{"compound": "SrLiTeF", "space_group": "P4/nmm", "method": "PET-MAD-S 1.6+D3(BJ) (machine-learned potential)", "compression modulus [GPa]": 45}
{"compound": "Cu₂Sn₃Pb", "space_group": "Pn-3m", "method": "PBEsol", "compression modulus [GPa]": 71}
{"compound": "Ga₆N₂P₃Sb", "space_group": "Pm", "method": "MACE-MPA-0 (machine-learned potential)", "compression modulus [GPa]": 68}
{"compound": "Ga₂AlN₂As", "space_group": "P3m1", "method": "PET-MAD-S 1.6 (machine-learned potential)", "compression modulus [GPa]": 130}
{"compound": "Ti₂FePt₉", "space_group": "P4/mmm", "method": "r2SCAN", "remark": "not the ground state", "compression modulus [GPa]": 254}
{"compound": "MnGa₂Al₆", "space_group": "P-62m", "method": "PBEsol", "compression modulus [GPa]": 92}
{"compound": "magnesium metagermanate", "space_group": "Pnma", "system": "on the lattice of MgSiO3", "method": "r2SCAN", "compression modulus [GPa]": 353, "expt.": "unstrained MgGeO3 (perovskite, Pnma): bulk modulus = 229 GPa"}
{"compound": "SrCaHf₂O₆", "space_group": "P4/mmm", "method": "MACE-MPA-0 (machine-learned potential)", "compression modulus [GPa]": 167}
{"compound": "Ta₅WMo₆", "space_group": "Immm", "method": "EAM (force field)", "compression modulus [GPa]": 230}
{"compound": "antiperovskite Cu₄N", "space_group": "Pm-3m", "method": "r2SCAN", "compression modulus [GPa]": 159}
{"compound": "cubic potassium magnesium chloride", "method": "r2SCAN", "compression modulus [GPa]": 36}
{"compound": "CaPt₂AlGa", "space_group": "P4/nmm", "method": "PBEsol", "compression modulus [GPa]": 120}
{"compound": "NbMoSi₂C₄", "space_group": "P3m1", "method": "MACE-MPA-0 (machine-learned potential)", "compression modulus [GPa]": 169}
{"compound": "Pt₃Tl₇", "space_group": "Im-3m", "method": "MACE-MPA-0 (machine-learned potential)", "compression modulus [GPa]": 50}
{"compound": "MgMo₅Se₈", "space_group": "F-43m", "method": "PBEsol", "compression modulus [GPa]": 111}
{"compound": "MgLiP", "space_group": "P4/nmm", "method": "r2SCAN", "compression modulus [GPa]": 61}